formula & space group & case & method & remark & electron work function [eV] \\
\hline
Ti₃TaSn₂ (101̄0) & P3̄m1 & 12.1 Å thick & EV93 & - & 3.73 \\
Au₄Zn (101̄1) & R3̄m & 10.0 Å thick & hybrid DFT (HSE06) & - & 4.75 \\
ZrRh2 & Pnma & (100) surface, 5.5 Å film & DFT (PBEsol) & - & 3.94 \\
AgBrCl & Cm & sheet, 3 layers & HISS & doubtful & 7.02 \\
HfMoSn3Se10 & Cm & sheet, 1 layer & TM & doubtful & 5.48 \\
ZrAl₂Si (1 0 0) & I4/mmm & 7.7 Å thick & DFT (r2SCAN) & - & 4.39 \\
IrZn₈ & - & (100) thin film, roughly 8 Å in thickness, corresponding to a {110} face of the cubic parent & DFT (r2SCAN) & - & 3.94 \\
Sc₃Se & - & (001) thin film, film thickness ~8 Å & hybrid DFT (HSE06) & - & 3.18 \\